First-principles data

Crystal	Method	Magnitude of the imaginary frequency at the transition state [1/cm]	r‡(C···H), breaking [Å]	r‡(Ga···N), breaking [Å]	Internuclear distance of the partially formed Ga-H bond in the activated complex [Å]
gas-phase reaction GaCl2(NHiPr) → GaHCl2 + HN=CMe2	PBE0-D3(BJ)	728	1.639	1.954	1.694